DFT results

GGA-PBEsol gives Al$_{8}$Cu$_{2}$PtRu (C2) (+1% biaxial strain parallel to (001)) a density of states N(E) averaged over approximately E$_{F}$ ± 0.4 eV of 0.453 states/eV per atom.
LDA gives ZrW$_{3}$Se$_{8}$ (P-6m2) a density of states N(E) averaged over approximately E$_{F}$ ± 0.4 eV of 0.197 states/eV per atom.
GGA-PBE predicts that GaAuGeTe$_{4}$ (Ama2) has a density of states N(E) averaged over approximately E$_{F}$ ± 0.4 eV of 0.495 states/eV per atom and an energy difference ΔE with respect to the I-4 ordered configuration of 68.75 meV/atom.
optB88-vdW predicts that Ni$_{6}$PtCo$_{3}$Fe$_{2}$ (Pm) (+1% biaxial strain parallel to (010)) has a density of states N(E) averaged over approximately E$_{F}$ ± 0.4 eV of 1.070 states/eV per atom, a spin polarisation near the Fermi level of -51.29 % and a largest local spin magnetic moment μ$_{spin}$ of 2.786 μB.
PBE+D3(BJ) predicts that NbLiO$_{2}$ (P3m1) (pressurized to 6 GPa) has a density of states N(E) averaged over approximately E$_{F}$ ± 0.4 eV of 0.269 states/eV per atom.
GGA-PBEsol gives Ti$_{2}$VHfO$_{8}$ (Cmm2) (-0.5% biaxial strain parallel to (100)) (remark: doubtful: the average over energy may be far from the value at the Fermi level itself, and can even change the other way) a density of states N(E) averaged over approximately E$_{F}$ ± 0.4 eV of 0.282 states/eV per atom.
PW91 predicts that GaInTeSe (P2/m) has a density of states N(E) averaged over approximately E$_{F}$ ± 0.4 eV of 0.376 states/eV per atom.
PBEsol+D3(BJ) predicts that Bi$_{2}$Se (P-3m1) (+1% biaxial strain parallel to (0001)) has a density of states N(E) averaged over approximately E$_{F}$ ± 0.4 eV of 0.544 states/eV per atom.
PW91 gives pyrite-type CoSe$_{2}$ a density of states N(E) averaged over approximately E$_{F}$ ± 0.4 eV of 0.720 states/eV per atom.
r2SCAN+rVV10 predicts that HfNb2TiSi8 (Cm) has a density of states N(E) averaged over approximately E$_{F}$ ± 0.4 eV of 0.370 states/eV per atom.
GGA-PBEsol gives CuAlSiSe4 (Ama2) (remark: doubtful) a density of states N(E) averaged over approximately E$_{F}$ ± 0.4 eV of 0.285 states/eV per atom.
LDA gives CSi5 (P-6m2) (+0.5% biaxial strain in the (0001) plane) a density of states N(E) averaged over approximately E$_{F}$ ± 0.4 eV of 0.128 states/eV per atom.
r²SCAN predicts that Si6C (R3m) has a density of states N(E) averaged over approximately E$_{F}$ ± 0.4 eV of 0.078 states/eV per atom.
rSCAN predicts that Ru$_{5}$CoLu$_{2}$B$_{4}$ (Cmmm) has a density of states N(E) averaged over approximately E$_{F}$ ± 0.4 eV of 0.606 states/eV per atom.
LDA gives CuV2S4 (Fd-3m) (at 6 GPa) a density of states N(E) averaged over approximately E$_{F}$ ± 0.4 eV of 0.742 states/eV per atom and a largest local spin magnetic moment μ$_{spin}$ of 0.000 μB.
GGA-PBEsol predicts that Mn$_{2}$SiO$_{4}$ (Fd-3m) (remark: not the ground state; doubtful) has a density of states N(E) averaged over approximately E$_{F}$ ± 0.4 eV of 0.238 states/eV per atom and a spin polarisation near the Fermi level of 45.26 %.
r2SCAN+rVV10 gives Sn4SSe7 (Pm) (on the lattice of W4SSe7) a density of states N(E) averaged over approximately E$_{F}$ ± 0.4 eV of 0.445 states/eV per atom.
GGA-PBEsol gives Ni$_{5}$Pd$_{2}$PtSi$_{8}$ (Pm) (-1.5% biaxial strain parallel to (100)) a density of states N(E) averaged over approximately E$_{F}$ ± 0.4 eV of 0.270 states/eV per atom, an E(ε) − E(0) of 5.381 meV/atom and a half-trace of the in-plane stress tensor (compression negative) of -4.482 GPa.
r²SCAN gives Ti2NbCN2 (Amm2) (+1% biaxial strain in the (100) plane, other dimensions held) a density of states N(E) averaged over approximately E$_{F}$ ± 0.4 eV of 0.380 states/eV per atom, an E(ε) − E(0) of 4.331 meV/atom and a half-trace of the in-plane stress tensor (compression negative) of 7.127 GPa.
LDA gives NiCo$_{2}$RuSi$_{8}$ (R3m) a density of states N(E) averaged over approximately E$_{F}$ ± 0.4 eV of 0.331 states/eV per atom.
GFN1-xTB (tight binding) gives Si$_{3}$C (P3m1) (pressurized to 3 GPa) a density of states N(E) averaged over approximately E$_{F}$ ± 0.4 eV of 0.126 states/eV per atom.
r²SCAN gives Cu$_{2}$ZnCa$_{3}$O$_{6}$ (P2/m) a density of states N(E) averaged over approximately E$_{F}$ ± 0.4 eV of 0.139 states/eV per atom.
GGA-PBEsol gives NiTiHf$_{2}$Si$_{8}$ (Pm) (+4.5% equibiaxial strain in (001), other strain components zero) a density of states N(E) averaged over approximately E$_{F}$ ± 0.4 eV of 0.325 states/eV per atom, an E(ε) − E(0) of 46.57 meV/atom and a half-trace of the in-plane stress tensor (compression negative) of 10.24 GPa.
GGA-PBEsol gives TiRuO4 (P21/c) a density of states N(E) averaged over approximately E$_{F}$ ± 0.4 eV of 0.648 states/eV per atom, a spin polarisation near the Fermi level of -12.45 % and a largest local spin magnetic moment μ$_{spin}$ of 0.318 μB.
rev-vdW-DF2 predicts that B$_{2}$NSb (P3m1) (pressurized to 2 GPa) (remark: doubtful: the average over energy may be far from the value at the Fermi level itself, and can even change the other way) has a density of states N(E) averaged over approximately E$_{F}$ ± 0.4 eV of 0.265 states/eV per atom.
GGA-PBE predicts that WMo5N6 (C2/m) (+4.5% shear strain between [100] and [010]) has a density of states N(E) averaged over approximately E$_{F}$ ± 0.4 eV of 0.489 states/eV per atom, an E(ε) − E(0) of 16.25 meV/atom and a shear stress of 11.49 GPa.
WC predicts that Pt$_{3}$TaSe$_{8}$ (P2/m) (+1.2% biaxial strain parallel to (100)) (remark: doubtful: the average over energy may be far from the value at the Fermi level itself, and can even change the other way) has a density of states N(E) averaged over approximately E$_{F}$ ± 0.4 eV of 0.376 states/eV per atom.
GGA-PBE gives AlFe$_{2}$Mo (I4/mmm) (-4.5% biaxial strain parallel to (001)) (remark: doubtful) a density of states N(E) averaged over approximately E$_{F}$ ± 0.4 eV of 0.908 states/eV per atom.
LDA predicts that Mo$_{5}$B$_{2}$Si T2 phase (pressurized to 10 GPa) has a density of states N(E) averaged over approximately E$_{F}$ ± 0.4 eV of 0.607 states/eV per atom.
GGA-PBE predicts that PdMgTe$_{4}$ (P2$_{1}$/c) (-1% biaxial strain parallel to (010)) has a density of states N(E) averaged over approximately E$_{F}$ ± 0.4 eV of 0.457 states/eV per atom, an E(ε) − E(0) of 1.162 meV/atom and a half-trace of the in-plane stress tensor (compression negative) of -0.688 GPa.
SCAN predicts that SnGeSi (Pmm2) (+0.75% [001] uniaxial strain) has a density of states N(E) averaged over approximately E$_{F}$ ± 0.4 eV of 0.084 states/eV per atom, an E(ε) − E(0) of 0.389 meV/atom and an axial stress under uniaxial loading (tensile positive) of 0.589 GPa.
GGA-PBEsol gives MoHfCN (Pm) (+1.5% equibiaxial strain in (001), other strain components zero) a density of states N(E) averaged over approximately E$_{F}$ ± 0.4 eV of 0.356 states/eV per atom and a half-trace of the in-plane stress tensor (compression negative) of 9.058 GPa.